Calculated properties

According to r2SCAN+rVV10, HfNb2Te2 (space group I4/mmm, tetragonal) has a DOS(EF) of 0.60 per eV per atom.
At the r2SCAN meta-GGA level, MgPd3Al3 (space group R-3m) shows a DOS(EF) of 0.41 per eV per atom.
At the r2SCAN meta-GGA level, Y2Cr4Co3C3 (space group C2/c) shows a DOS(EF) of 0.53 per eV per atom.
At the r2SCAN meta-GGA level, MnNi3Zn4 (space group Immm, orthorhombic) shows a DOS(EF) of 0.30 per eV per atom.
At the r2SCAN meta-GGA level, LiBeB14 (space group Imma, orthorhombic) shows a DOS(EF) of 0.15 per eV per atom.
At the r2SCAN meta-GGA level, CrFeP2 (space group Pmn2_1, orthorhombic) shows a DOS(EF) of 0.33 per eV per atom.
At the r2SCAN meta-GGA level, Zr5Ti5Sn6 (space group Amm2, orthorhombic) shows a DOS(EF) of 0.60 per eV per atom.
At the r2SCAN meta-GGA level, Sc7Ni3 (space group P63mc) shows a DOS(EF) of 1.29 per eV per atom.
At the r2SCAN meta-GGA level, MgCu4Al8 (space group I4/mmm, tetragonal) shows a DOS(EF) of 0.23 per eV per atom.
At the r2SCAN meta-GGA level, Mn5Pd6Ge (space group C2/m, monoclinic) shows a DOS(EF) of 0.31 per eV per atom.
At the r2SCAN meta-GGA level, Ca4ZnGa (space group P4/mmm) shows a DOS(EF) of 0.70 per eV per atom.
At the r2SCAN meta-GGA level, Ba8Ni2Cu (space group C2/m, monoclinic) shows a DOS(EF) of 0.65 per eV per atom.
According to r2SCAN+rVV10, Y4GeSbSe2 (space group P2/m) has a DOS(EF) of 0.23 per eV per atom.
At the r2SCAN meta-GGA level, YPdAs (space group P6_3mc, hexagonal) shows a DOS(EF) of 0.12 per eV per atom.
At the r2SCAN meta-GGA level, Na2MnScS4 (space group P2/m, monoclinic) shows a DOS(EF) of 0.18 per eV per atom.
At the r2SCAN meta-GGA level, Sr5Pt2Au2 (space group Cmce, orthorhombic) shows a DOS(EF) of 0.43 per eV per atom.
At the r2SCAN meta-GGA level, Hf2Zr2Ni2In5 (space group P2/m, monoclinic) shows a DOS(EF) of 0.46 per eV per atom.
According to r2SCAN meta-GGA, MgZnGe (space group Pnma) has a DOS(EF) of 0.19 per eV per atom.
At the r2SCAN meta-GGA level, Mo2Mn4Ga3C3 (space group C2/c, monoclinic) shows a DOS(EF) of 0.37 per eV per atom.
At the r2SCAN meta-GGA level, Sr2MgPt3Ga4 (space group P-4m2, tetragonal) shows a DOS(EF) of 0.54 per eV per atom.
According to r2SCAN meta-GGA, Sr3Cu4Sn4 (space group Immm, orthorhombic) has a DOS(EF) of 0.39 per eV per atom.
According to r2SCAN meta-GGA, Y2In2Al (space group P4/mbm) has a DOS(EF) of 0.44 per eV per atom.
At the r2SCAN meta-GGA level, NbCoRuAl (space group F-43m, cubic) shows a DOS(EF) of 0.34 per eV per atom.
According to r2SCAN meta-GGA, HfAg2 (space group I4/mmm) has a DOS(EF) of 0.30 per eV per atom.
According to r2SCAN meta-GGA, ScZr2Ni9 (space group R-3m, rhombohedral) has a DOS(EF) of 0.86 per eV per atom.
According to r2SCAN meta-GGA, Cr6Ni16Si7 G phase has a DOS(EF) of 0.57 per eV per atom.
According to r2SCAN meta-GGA, ScNiPb (space group P-62m, hexagonal) has a DOS(EF) of 0.29 per eV per atom.
According to r2SCAN meta-GGA, SrMgIn2 (space group P4/mmm) has a DOS(EF) of 0.31 per eV per atom.
According to r2SCAN meta-GGA, Y6CoGa2 (space group P-62m, hexagonal) has a DOS(EF) of 0.86 per eV per atom.
At the r2SCAN meta-GGA level, Ca5Au4Ge (space group P4/mmm) shows a DOS(EF) of 0.56 per eV per atom.
At the r2SCAN meta-GGA level, Ti3Ni7P4 (space group C2/m, monoclinic) shows a DOS(EF) of 0.52 per eV per atom.
According to r2SCAN meta-GGA, Ir3PdGe4 (space group Pm, monoclinic) has a DOS(EF) of 0.28 per eV per atom.